Within r2SCAN-D4/SMD//B3LYP-D4 with no outer waters, the aqueous conversion of [Bi(C4H3O6)(H2O)3] (roughly octahedral, singlet, ligand bound by 1 alcohol O and 2 carboxyl O, protonated at alcohol O) to [Bi(C4H3O6)(H2O)2] (square pyramidal, singlet, ligand bound by 1 alcohol O and 2 carboxyl O, protonated at alcohol O) (balanced by liquid water; ligand, in any protonation state: L-tartrate) (remark: not checked against measurements) is found to have a standard Gibbs free energy change at 25 °C of -3.1 kJ mol⁻¹.

Within ωB97M-V/SMD//B3LYP-D4 with no outer waters, the aqueous conversion of [Y(C6H4O7)(H2O)5]⁻ (dodecahedral, singlet, ligand bound by 1 alcohol O and 2 carboxyl O) to [Y(C6H5O7)(OH)(H2O)3]⁻ (capped trigonal prismatic, singlet, ligand bound by 1 alcohol OH and 2 carboxyl O, protonated at coordinated alcohol O) (balanced by liquid water; ligand, in any protonation state: citrate) (remark: not checked against measurements) is found to have a standard Gibbs free energy change at 25 °C of -1.9 kJ mol⁻¹.

Within LC-ωPBE-D3(BJ)/SMD//B3LYP-D4 with no outer waters, the aqueous conversion of [Mn(C2H3O2)(OH)(H2O)4] (distorted octahedral, sextet, ligand bound by 1 carboxyl O) to [Mn(C2H3O2)(OH)(H2O)3] (trigonal bipyramidal, sextet, ligand bound by 1 carboxyl O) (balanced by liquid water; ligand, in any protonation state: acetate) (remark: not checked against measurements) is found to have a standard Gibbs free energy change at 25 °C of -15.5 kJ mol⁻¹.

Within PBE0-D3(BJ)/SMD//B3LYP-D4 with no outer waters, the aqueous conversion of [Zr(H3SiO4)2(OH)3(H2O)]⁻ (distorted octahedral, singlet, ligand bound by 2 O, protonated at O ×6) to [Zr(H3SiO4)2(OH)3]⁻ (trigonal bipyramidal, singlet, ligand bound by 2 O, protonated at O ×6) (balanced by liquid water; ligand, in any protonation state: silicate) (remark: not checked against measurements) is found to have a standard Gibbs free energy change at 25 °C of -3.3 kJ mol⁻¹.